Experiment gives Al2S3 (P61) a formation enthalpy of -172.9 kcal/mol (298 K, combustion microbomb calorimetry).
Q: What does vdW-DF-cx give for aluminum sulfide (R-3m)?
A: The formation energy is -1.11 eV atom⁻¹.

Q: What does DFT-r2SCAN give for Ga6AuSr (P4/mmm)?
A: The formation energy is -0.39 eV atom⁻¹.

Task: estimate the DFT-r2SCAN result for SnPdNb2 (Fm-3m).
Answer: formation energy -0.02 eV atom⁻¹

Q: What does DFT-r2SCAN give for Ge2TcSi21O48 (P1)?
A: The formation energy is -2.81 eV atom⁻¹.

Q: What does DFT-PBEsol give for LiNbO3-type ZnSnO3 (R3c)?
A: The formation energy is -1.60 eV atom⁻¹.

Task: estimate the DFT-r2SCAN result for In8As7N (F-43m).
Answer: formation energy -0.27 eV atom⁻¹

Q: What does r²SCAN+rVV10 give for Bi2LiKS4 (Cmcm)?
A: The formation energy is -0.90 eV atom⁻¹.

Task: estimate the DFT-r2SCAN result for Zr2Ba2Si3O12 (P213).
Answer: formation energy -3.36 eV atom⁻¹